1. Cl/Si₀.₅Ge₀.₅(100)-(2×1) at a coverage of 1 Cl per dimer atom, one impact of a neutral 50 eV Ar atom, normal incidence, aimed 0.1 Å from the highest Si atom, on a line passing 0.64 Å from an Cl 1.9 Å above the top and 0.10 Å from an Si at the top, slab at 0 K, depths below the host's highest atom, negative above it: r2SCAN molecular dynamics (remark: one trajectory, not a mean) kinetic energy of the projectile (at 34.1 fs) 12.19 eV, kinetic energy of the projectile (at 58.4 fs) 2.66 eV, kinetic energy of the projectile (at 92.4 fs) 2.32 eV, kinetic energy of the projectile (at 174.7 fs) 1.43 eV, kinetic energy of the projectile (at 221.2 fs) 1.42 eV
2. α-cristobalite SiO₂(101) surface with 4.9 single silanol groups/nm², reaction O-GaMe2* + iPrOH → O-GaMe(OiPr)* + CH4 (co-reactant's ligand exchange; following O-H* + GaMe3 → O-GaMe2* + CH4; the grafted Ga is bonded to one O and one OH of the surface), cell area 1.63 nm²: HSE06-D3(BJ)//r2SCAN+rVV10 (remark: not checked against measurements) adsorption energy before reaction (negative if bound) -1.02 eV, reaction energy (from the separated reactants to the separated products) -0.96 eV, reaction energy (from the separated reactants to the separated products, at the best site found) -1.23 eV, reaction energy (from the separated reactants to the adsorbed products, before desorption) -0.90 eV, desorption energy of the gaseous product -0.06 eV